DFT results

[SevenNet-0 (machine-learned potential)] TiNbSi2As2 [P4mm]: volume = 16.3 Å³/atom
[rev-vdW-DF2] GeSiC2 [P-6m2], +0.5% uniaxial strain along [1-100]: volume = 15.1 Å³/atom